Relaxed structures from a DFT study of Ni substituting for Al at the Σ3 (112)[1-10] symmetric tilt grain boundary in CsCl-type RhAl

They can include metastable forms and reference structures, such as a clean host or a free molecule. Learned potentials proposed many of the starting structures, and made any amorphous part.

A slab (Al95NiRh96, net moment 1.4 μB), relaxed in r2SCAN with the first 24 atoms held:
192
Lattice="8.4246 5.159 0 -8.4246 5.159 0 0 0 41.01" pbc="T T F"
Rh -4.213 4.344 18.525
Rh 0 4.344 18.525
Rh 4.213 4.344 18.525
Rh 0 9.503 18.525
Al 0 1.785 18.557
Al -4.212 6.944 18.557
Al 0 6.944 18.557
Al 4.212 6.944 18.557
Rh -2.107 2.648 19.896
Rh 2.106 2.648 19.896
Al -6.319 5.22 19.896
Al -2.106 5.22 19.896
Al 2.106 5.22 19.896
Al 6.318 5.22 19.896
Rh -2.106 7.807 19.896
Rh 2.106 7.807 19.896
Al 0 1.784 21.236
Al -4.212 6.943 21.236
Al 0 6.943 21.236
Al 4.212 6.943 21.236
Rh -4.213 4.344 21.27
Rh 0 4.344 21.27
Rh 4.213 4.344 21.27
Rh 0 9.503 21.27
Ni -4.223 3.329 6.475
Al -0.021 3.444 6.525
Al 4.207 3.41 6.511
Al 0.011 8.603 6.525
Rh -0.019 0.865 6.589
Rh 4.209 5.932 6.59
Rh -4.219 6.026 6.599
Rh 0.01 6.024 6.59
Al -2.139 1.699 7.53
Al 2.095 1.685 7.545
Al -2.106 6.843 7.543
Al 2.13 6.859 7.526
Rh -6.308 4.243 7.668
Rh -2.128 4.241 7.668
Rh 2.094 4.23 7.66
Rh 6.32 4.229 7.66
Al -4.218 5.137 8.847
Rh -0.007 2.572 8.921
Al 4.206 5.149 8.862
Al -0.019 5.153 8.851
Rh -4.218 7.729 8.925
Rh -0.005 7.73 8.922
Rh 4.205 7.723 8.916
Al 0.006 10.312 8.851
Al -2.117 3.439 10.041
Al 2.098 3.442 10.044
Al -2.11 8.6 10.044
Al 2.104 8.598 10.04
Rh -6.324 6.024 10.106
Rh -2.113 6.024 10.105
Rh 2.093 6.02 10.1
Rh 6.32 6.02 10.1
Al -0.006 1.72 11.297
Rh -4.218 4.306 11.312
Rh -0.008 4.301 11.307
Rh 4.207 4.302 11.307
Al -4.218 6.88 11.297
Al -0.006 6.879 11.297
Al 4.207 6.882 11.287
Rh -0.004 9.46 11.307
Rh -2.112 2.598 12.523
Rh 2.101 2.598 12.524
Al -6.323 5.171 12.504
Al -2.112 5.171 12.504
Al 2.1 5.172 12.5
Al 6.315 5.172 12.5
Rh -2.112 7.757 12.524
Rh 2.102 7.757 12.523
Rh -0.004 0.873 13.724
Al -4.216 3.461 13.72
Al -0.005 3.46 13.721
Al 4.208 3.461 13.722
Rh -4.216 6.034 13.726
Rh -0.004 6.032 13.723
Rh 4.208 6.033 13.72
Al -0.003 8.619 13.72
Al -2.109 1.742 14.948
Al 2.103 1.742 14.949
Rh -6.321 4.328 14.947
Rh -2.109 4.328 14.947
Rh 2.103 4.328 14.945
Rh 6.315 4.328 14.945
Al -2.109 6.901 14.949
Al 2.103 6.901 14.948
Rh -4.214 2.606 16.123
Rh -0.002 2.607 16.124
Rh 4.21 2.607 16.125
Rh -0.002 7.765 16.123
Al -0.002 0.033 16.169
Al -4.214 5.192 16.17
Al -0.002 5.192 16.169
Al 4.21 5.192 16.168
Al -2.107 3.476 17.414
Al 2.105 3.476 17.414
Rh -6.32 6.069 17.388
Rh -2.107 6.069 17.388
Rh 2.105 6.069 17.387
Rh 6.317 6.069 17.387
Al -2.107 8.635 17.414
Al 2.105 8.635 17.414
Al -2.107 3.475 22.377
Al 2.106 3.475 22.377
Rh -6.32 6.069 22.406
Rh -2.107 6.069 22.406
Rh 2.105 6.069 22.406
Rh 6.317 6.069 22.406
Al -2.107 8.634 22.377
Al 2.105 8.634 22.377
Al -0.002 0.033 23.625
Al -4.215 5.192 23.625
Al -0.002 5.192 23.625
Al 4.21 5.192 23.625
Rh -4.214 2.607 23.671
Rh -0.002 2.607 23.671
Rh 4.21 2.607 23.671
Rh -0.002 7.766 23.671
Al -2.109 1.741 24.841
Al 2.103 1.741 24.841
Al -2.109 6.899 24.841
Al 2.103 6.9 24.841
Rh -6.321 4.325 24.851
Rh -2.109 4.325 24.851
Rh 2.103 4.324 24.851
Rh 6.315 4.325 24.851
Rh -0.004 0.877 26.071
Al -4.216 3.462 26.075
Al -0.004 3.462 26.075
Al 4.208 3.462 26.075
Rh -4.216 6.036 26.071
Rh -0.004 6.036 26.071
Rh 4.208 6.036 26.071
Al -0.004 8.621 26.075
Rh -2.111 2.592 27.28
Rh 2.101 2.592 27.28
Al -6.324 5.172 27.281
Al -2.111 5.172 27.281
Al 2.101 5.172 27.281
Al 6.313 5.172 27.281
Rh -2.111 7.751 27.28
Rh 2.101 7.751 27.28
Al -0.006 1.727 28.509
Rh -4.219 4.314 28.489
Rh -0.006 4.314 28.489
Rh 4.206 4.314 28.489
Al -4.218 6.886 28.509
Al -0.006 6.886 28.509
Al 4.206 6.886 28.509
Rh -0.006 9.473 28.489
Al -2.113 3.436 29.714
Al 2.099 3.436 29.714
Rh -6.325 6.016 29.702
Rh -2.113 6.016 29.702
Rh 2.099 6.016 29.702
Rh 6.311 6.016 29.702
Al -2.113 8.595 29.714
Al 2.099 8.595 29.714
Rh -0.008 2.578 30.906
Rh 4.205 2.578 30.906
Rh -0.008 7.737 30.906
Rh 4.205 7.737 30.906
Al -4.22 5.155 30.972
Al -0.007 5.155 30.972
Al 4.205 5.155 30.972
Al 8.417 5.155 30.972
Rh -6.326 4.283 32.092
Rh -2.114 4.283 32.092
Rh 2.098 4.283 32.092
Rh 6.311 4.283 32.092
Al -2.114 1.709 32.151
Al 2.099 1.709 32.151
Al -2.114 6.868 32.151
Al 2.099 6.868 32.151
Rh -0.006 0.787 33.357
Rh -4.218 5.946 33.357
Rh -0.006 5.946 33.357
Rh 4.207 5.946 33.357
Al -4.219 3.39 33.482
Al -0.007 3.39 33.482
Al 4.206 3.39 33.481
Al -0.007 8.549 33.482
Rh -2.112 2.549 34.42
Rh 2.1 2.549 34.42
Rh -2.112 7.708 34.42
Rh 2.1 7.708 34.42
Al -6.324 5.138 34.494
Al -2.112 5.138 34.494
Al 2.1 5.138 34.494
Al 6.313 5.138 34.494

A slab (Al95NiRh96, net moment 1.1 μB), relaxed in r2SCAN with the first 24 atoms held:
192
Lattice="8.4246 5.159 0 -8.4246 5.159 0 0 0 41.01" pbc="T T F"
Rh -4.213 4.344 18.525
Rh 0 4.344 18.525
Rh 4.213 4.344 18.525
Rh 0 9.503 18.525
Al 0 1.785 18.557
Al -4.212 6.944 18.557
Al 0 6.944 18.557
Al 4.212 6.944 18.557
Rh -2.107 2.648 19.896
Rh 2.106 2.648 19.896
Al -6.319 5.22 19.896
Al -2.106 5.22 19.896
Al 2.106 5.22 19.896
Al 6.318 5.22 19.896
Rh -2.106 7.807 19.896
Rh 2.106 7.807 19.896
Al 0 1.784 21.236
Al -4.212 6.943 21.236
Al 0 6.943 21.236
Al 4.212 6.943 21.236
Rh -4.213 4.344 21.27
Rh 0 4.344 21.27
Rh 4.213 4.344 21.27
Rh 0 9.503 21.27
Al -4.217 3.421 6.513
Al -0.005 3.421 6.513
Al 4.207 3.421 6.513
Al -0.005 8.58 6.513
Rh -0.005 0.831 6.587
Rh -4.217 5.99 6.587
Rh -0.005 5.99 6.587
Rh 4.207 5.99 6.587
Al -2.112 1.673 7.526
Al 2.1 1.673 7.526
Al -2.112 6.832 7.526
Al 2.1 6.832 7.526
Rh -6.323 4.229 7.651
Rh -2.111 4.229 7.651
Rh 2.101 4.229 7.651
Rh 6.313 4.229 7.651
Rh -0.007 2.567 8.915
Al -4.219 5.152 8.858
Al -0.007 5.152 8.858
Al 4.206 5.152 8.858
Rh -4.219 7.726 8.915
Rh -0.007 7.726 8.915
Rh 4.206 7.726 8.915
Al -0.006 10.311 8.858
Al -2.113 3.439 10.038
Al 2.1 3.438 10.038
Al -2.113 8.598 10.038
Al 2.1 8.598 10.038
Rh -6.325 6.022 10.101
Rh -2.113 6.021 10.101
Rh 2.1 6.021 10.101
Rh 6.312 6.022 10.101
Al -0.006 1.721 11.295
Rh -4.218 4.3 11.304
Rh -0.006 4.3 11.304
Rh 4.206 4.3 11.304
Al -4.218 6.88 11.295
Al -0.006 6.88 11.295
Al 4.207 6.88 11.295
Rh -0.006 9.459 11.304
Rh -2.112 2.599 12.522
Rh 2.101 2.599 12.522
Al -6.323 5.171 12.501
Al -2.111 5.171 12.501
Al 2.101 5.171 12.501
Al 6.314 5.171 12.501
Rh -2.111 7.758 12.522
Rh 2.101 7.758 12.522
Rh -0.004 0.873 13.721
Al -4.216 3.46 13.721
Al -0.004 3.46 13.721
Al 4.208 3.46 13.721
Rh -4.216 6.032 13.721
Rh -0.004 6.032 13.721
Rh 4.208 6.032 13.721
Al -0.004 8.619 13.721
Al -2.109 1.742 14.948
Al 2.103 1.742 14.948
Rh -6.321 4.328 14.945
Rh -2.109 4.328 14.945
Rh 2.103 4.328 14.945
Rh 6.315 4.328 14.945
Al -2.109 6.901 14.948
Al 2.103 6.901 14.948
Rh -4.214 2.606 16.123
Rh -0.002 2.606 16.123
Rh 4.21 2.606 16.123
Rh -0.002 7.765 16.123
Al -0.002 0.033 16.169
Al -4.214 5.191 16.169
Al -0.002 5.191 16.169
Al 4.21 5.191 16.169
Al -2.107 3.475 17.414
Al 2.105 3.475 17.414
Rh -6.319 6.068 17.387
Rh -2.107 6.068 17.387
Rh 2.105 6.068 17.387
Rh 6.317 6.069 17.387
Al -2.107 8.634 17.413
Al 2.105 8.634 17.413
Al -2.107 3.476 22.379
Al 2.106 3.475 22.378
Rh -6.319 6.069 22.406
Rh -2.107 6.068 22.407
Rh 2.105 6.069 22.406
Rh 6.317 6.069 22.406
Al -2.107 8.634 22.378
Al 2.105 8.634 22.378
Al -0.002 0.033 23.625
Al -4.214 5.192 23.625
Al -0.002 5.192 23.626
Al 4.21 5.192 23.625
Rh -4.214 2.608 23.671
Rh -0.002 2.608 23.671
Rh 4.211 2.607 23.67
Rh -0.002 7.766 23.67
Al -2.109 1.742 24.841
Al 2.104 1.741 24.841
Rh 6.316 4.326 24.848
Al -2.109 6.9 24.843
Al 2.103 6.9 24.841
Rh -6.321 4.325 24.85
Rh -2.109 4.326 24.853
Rh 2.104 4.325 24.85
Rh -0.005 0.878 26.068
Al -4.217 3.462 26.076
Al -0.003 3.462 26.076
Al 4.209 3.462 26.075
Rh -4.216 6.037 26.069
Rh -0.004 6.037 26.069
Rh 4.209 6.037 26.068
Al -0.005 8.621 26.075
Rh -2.111 2.592 27.278
Rh 2.104 2.591 27.276
Al -6.325 5.172 27.283
Al -2.111 5.173 27.289
Al 2.103 5.171 27.282
Al 6.314 5.172 27.284
Rh 2.099 7.75 27.276
Rh -2.111 7.756 27.274
Al -0.004 1.727 28.509
Rh -4.226 4.31 28.486
Rh 0.002 4.309 28.486
Rh 4.21 4.316 28.485
Al -4.215 6.886 28.512
Al -0.008 6.886 28.511
Al 4.205 6.886 28.509
Rh -0.009 9.475 28.484
Al -2.112 3.439 29.711
Al 2.106 3.437 29.714
Rh -6.325 6.017 29.696
Rh -2.112 6.014 29.683
Rh 2.101 6.016 29.695
Rh 6.312 6.019 29.697
Al -2.112 8.577 29.744
Al 2.094 8.597 29.714
Rh -0.002 2.58 30.902
Rh 4.2 2.589 30.902
Rh -0.001 7.747 30.9
Rh 4.201 7.74 30.902
Al -4.19 5.183 30.979
Al -0.035 5.183 30.979
Al 4.208 5.162 30.97
Al 8.415 5.161 30.97
Al 2.104 1.719 32.143
Rh -6.321 4.296 32.084
Rh -2.112 4.267 32.082
Rh 2.096 4.296 32.083
Rh 6.31 4.298 32.102
Al 2.096 6.878 32.142
Al -2.112 1.711 32.153
Ni -2.111 6.86 32.156
Rh 0.004 0.798 33.362
Al 4.225 3.381 33.435
Rh 0.006 5.949 33.358
Rh -4.228 5.95 33.357
Rh 4.198 5.958 33.361
Al -0.024 8.539 33.433
Al -4.215 3.4 33.464
Al -0.009 3.399 33.466
Rh -2.112 2.558 34.428
Rh 2.103 2.57 34.412
Al -2.111 5.188 34.432
Rh 2.099 7.728 34.411
Rh -2.111 7.755 34.438
Al -6.32 5.146 34.484
Al 2.1 5.145 34.485
Al 6.312 5.155 34.499

A slab (Al95NiRh96, net moment 0.6 μB), relaxed in r2SCAN with the first 24 atoms held:
192
Lattice="8.4246 5.159 0 -8.4246 5.159 0 0 0 41.01" pbc="T T F"
Rh -4.213 4.344 18.525
Rh 0 4.344 18.525
Rh 4.213 4.344 18.525
Rh 0 9.503 18.525
Al 0 1.785 18.557
Al -4.212 6.944 18.557
Al 0 6.944 18.557
Al 4.212 6.944 18.557
Rh -2.107 2.648 19.896
Rh 2.106 2.648 19.896
Al -6.319 5.22 19.896
Al -2.106 5.22 19.896
Al 2.106 5.22 19.896
Al 6.318 5.22 19.896
Rh -2.106 7.807 19.896
Rh 2.106 7.807 19.896
Al 0 1.784 21.236
Al -4.212 6.943 21.236
Al 0 6.943 21.236
Al 4.212 6.943 21.236
Rh -4.213 4.344 21.27
Rh 0 4.344 21.27
Rh 4.213 4.344 21.27
Rh 0 9.503 21.27
Al -0.019 3.444 6.532
Al 4.206 3.415 6.518
Al 0.006 8.604 6.534
Rh -0.049 0.873 6.596
Rh 4.207 5.857 6.577
Rh 0.039 6.032 6.597
Rh -4.218 6.093 6.601
Al -2.172 1.704 7.551
Al 2.078 1.688 7.562
Al -2.089 6.847 7.562
Al 2.162 6.862 7.551
Rh 2.081 4.225 7.673
Rh 6.333 4.225 7.675
Rh -6.334 4.26 7.69
Rh -2.101 4.26 7.691
Al -4.218 5.119 8.826
Rh -4.219 2.583 8.877
Rh -0.009 2.564 8.933
Al -0.028 5.146 8.858
Al 4.206 5.155 8.855
Rh -4.218 7.722 8.929
Rh -0.003 7.722 8.933
Al 0.017 10.305 8.857
Al -2.124 3.438 10.041
Al 2.111 8.598 10.04
Al 2.097 3.439 10.051
Rh -6.317 6.026 10.114
Rh -2.119 6.026 10.114
Rh 2.09 6.017 10.101
Rh 6.323 6.017 10.101
Al -2.109 8.598 10.052
Al 4.207 6.895 11.248
Al -0.005 1.718 11.301
Rh -4.218 4.311 11.315
Rh -0.01 4.3 11.311
Rh 4.207 4.304 11.303
Al -4.218 6.881 11.299
Al -0.007 6.877 11.301
Rh -0.001 9.459 11.311
Rh -2.115 2.596 12.522
Rh 2.102 2.599 12.528
Al -6.322 5.17 12.507
Al -2.112 5.17 12.507
Al 2.101 5.172 12.5
Al 6.314 5.172 12.5
Rh -2.112 7.757 12.528
Rh 2.104 7.755 12.522
Rh -0.004 0.873 13.727
Al -4.216 3.46 13.717
Al -0.006 3.46 13.721
Al 4.208 3.463 13.72
Rh -4.216 6.035 13.73
Rh -0.004 6.032 13.727
Rh 4.208 6.034 13.712
Al -0.001 8.619 13.72
Al -2.11 1.742 14.946
Rh -6.321 4.328 14.949
Rh -2.109 4.328 14.949
Rh 2.104 4.329 14.945
Rh 6.315 4.329 14.945
Al 2.104 6.901 14.947
Al 2.103 1.742 14.951
Al -2.109 6.901 14.951
Rh -4.214 2.606 16.121
Rh -0.002 2.607 16.125
Rh 4.21 2.608 16.126
Rh -0.002 7.766 16.124
Al -0.002 0.033 16.17
Al -4.215 5.192 16.17
Al -0.002 5.192 16.17
Al 4.21 5.193 16.164
Al -2.107 3.475 17.414
Al 2.106 3.477 17.413
Rh -6.32 6.069 17.389
Rh -2.107 6.069 17.389
Rh 2.106 6.069 17.387
Rh 6.317 6.069 17.387
Al -2.107 8.636 17.413
Al 2.105 8.634 17.414
Al -2.107 3.475 22.378
Al 2.106 3.475 22.377
Rh -6.32 6.068 22.407
Rh -2.107 6.068 22.407
Rh 2.105 6.068 22.407
Rh 6.317 6.069 22.407
Al -2.107 8.634 22.377
Al 2.105 8.634 22.378
Al -0.002 0.033 23.625
Al -4.215 5.191 23.625
Al -0.002 5.192 23.625
Al 4.21 5.191 23.623
Rh -4.214 2.606 23.672
Rh -0.002 2.607 23.671
Rh 4.21 2.606 23.671
Rh -0.002 7.766 23.671
Al -2.108 1.74 24.841
Al 2.103 1.74 24.841
Al -2.109 6.899 24.841
Al 2.102 6.899 24.841
Rh -6.322 4.324 24.852
Rh -2.109 4.325 24.852
Rh 2.103 4.325 24.851
Rh 6.315 4.325 24.851
Rh -0.004 0.877 26.072
Al -4.216 3.462 26.074
Al -0.003 3.462 26.075
Al 4.208 3.46 26.075
Rh -4.217 6.036 26.071
Rh -0.004 6.037 26.072
Rh 4.208 6.032 26.07
Al -0.005 8.621 26.075
Rh -2.11 2.592 27.28
Rh 2.101 2.593 27.28
Al -6.324 5.173 27.283
Al -2.111 5.173 27.283
Al 2.1 5.171 27.282
Al 6.314 5.171 27.282
Rh -2.111 7.752 27.28
Rh 2.1 7.751 27.28
Al -0.006 1.728 28.513
Rh -4.219 4.314 28.487
Rh -0.005 4.315 28.491
Rh 4.206 4.308 28.494
Al -4.218 6.884 28.512
Al -0.006 6.888 28.513
Al 4.206 6.879 28.49
Rh -0.007 9.474 28.491
Al -2.106 3.44 29.715
Al 2.099 3.434 29.719
Rh -6.327 6.018 29.702
Rh -2.111 6.018 29.702
Rh 2.1 6.015 29.703
Rh 6.31 6.015 29.703
Al -2.112 8.594 29.718
Al 2.093 8.598 29.714
Rh -0.006 2.579 30.912
Rh -4.22 7.732 30.917
Rh -0.01 7.739 30.912
Rh 4.205 7.73 30.873
Al 4.205 5.146 30.97
Al -4.22 5.162 30.971
Al -0.003 5.16 30.975
Al 8.412 5.16 30.975
Rh -6.341 4.288 32.096
Rh -2.099 4.288 32.096
Rh 2.093 4.28 32.097
Rh 6.316 4.28 32.097
Al -2.107 1.706 32.16
Al 2.098 1.707 32.166
Al -2.114 6.866 32.166
Al 2.091 6.865 32.161
Al -4.22 3.327 33.262
Rh 4.206 5.914 33.35
Rh -0.013 0.795 33.369
Rh -4.219 5.963 33.359
Rh 0 5.955 33.368
Al -0.039 3.384 33.514
Al 4.205 3.377 33.476
Al 0.026 8.542 33.514
Rh 2.088 2.577 34.432
Rh -2.101 7.735 34.432
Rh -2.19 2.558 34.456
Al 2.088 5.148 34.499
Al 6.322 5.148 34.498
Rh 2.178 7.716 34.458
Al -6.335 5.158 34.551
Al -2.103 5.156 34.554
Ni -4.22 4.216 35.339
